{"formula": "SnGeSe₂S₂", "sg": "P1, No. 1", "xc": "r2SCAN+D3(BJ)", "hole mass (harmonic mean over directions) [m_e]": 0.572, "energy of mixing from GeSeS and SnSeS in the Pc structure [meV/atom]": 0.907}
{"formula": "NaCl-type BiY", "xc": "DFT (PBEsol)", "bulk modulus [GPa]": 60}
{"formula": "AgLa₅Mg₄", "sg": "P4/mmm, No. 123", "case": "neutral Agᵢ defect, relative to the pure elements, supercell of 40 atoms", "xc": "DFT (PBEsol)", "formation energy [eV]": 0.8}
{"formula": "Pd₃RhGe₄", "sg": "Pm, No. 6", "case": "neutral V_Rh defect, relative to the pure elements, supercell of 32 atoms", "xc": "rev-vdW-DF2", "remark": "doubtful: it includes the strain energy of another functional's geometry", "formation energy [eV]": 1.3}
{"formula": "B19 AuTi martensite", "case": "(100) surface plane, 13.8 Å thick film", "xc": "DFT (PBEsol)", "density of states within about 0.2 eV of the Fermi level [states/eV per atom]": 1.183, "spin polarisation near the Fermi level [%]": 1.31, "largest spin moment on one atom [μB]": 0.753}
{"formula": "AgSn2Bi", "sg": "P21/m", "case": "In substituting for Sn, 1 in 12", "xc": "DFT (r2SCAN)", "density of states within about 0.4 eV of the Fermi level [states/eV per atom]": 0.438}
{"formula": "TeSe2", "sg": "C2/m", "xc": "HSE06+D3", "remark": "doubtful: it relaxed to a cell whose proportions differ from the given one's by over 8%", "computed band gap [eV]": 1.1}
{"formula": "Sc3Ge4", "sg": "Cmcm", "case": "neutral Ge-on-Sc antisite (8-fold site), 42-atom cell", "xc": "HSE12s", "density of states within about 0.4 eV of the Fermi level [states/eV per atom]": 0.298}
{"formula": "Fr₆H₂BrF₃", "sg": "Cm, No. 8", "xc": "DFT (r2SCAN)", "remark": "doubtful: the cell and its end members may not have kept one structure", "energy of mixing from Fr3HF2 and Fr3HBr2 in the P-3m1 structure [meV/atom]": 29.87}
{"formula": "In₂Au₂La", "sg": "I4/mmm, No. 139", "xc": "DFT (PBEsol)", "bulk modulus [GPa]": 91}
{"formula": "AgAuF₆", "sg": "P312, No. 149", "case": "neutral V_F defect, relative to the pure elements, supercell of 24 atoms", "xc": "DFT (r2SCAN)", "formation energy [eV]": 1.6}
{"formula": "TaTi₂Si₆", "sg": "C222, No. 21", "case": "(001) surface plane, 6.5 Å thick film", "xc": "DFT (r2SCAN)", "surface energy [J/m2]": 2.1}
{"formula": "MoW₂TaSe₈", "sg": "P6̄m2, No. 187", "case": "neutral Liᵢ defect, 36 atoms per supercell", "xc": "r2SCAN+rVV10", "largest shift of a host atom [Å]": 0.187}
{"formula": "GaCu₂Ni₃", "sg": "Cmmm, No. 65", "case": "(100) surface plane, 11.0 Å thick film", "xc": "hybrid DFT (HSE06)", "work function [eV]": 4.7}
{"formula": "CrBaP₂O₇", "sg": "P1̄, No. 2", "case": "Ga_Cr defect, site fraction 1/4", "xc": "DFT (r2SCAN)", "remark": "doubtful: two programs disagree under PBEsol", "net spin moment of the cell [μB]": 13}
{"formula": "Pb₂FeLiO₆", "sg": "R3, No. 146", "case": "neutral Pb_Fe defect, relative to the pure elements, supercell of 40 atoms", "xc": "hybrid DFT (HSE06)", "remark": "doubtful: it includes the strain energy of another functional's geometry", "formation energy [eV]": 2.1}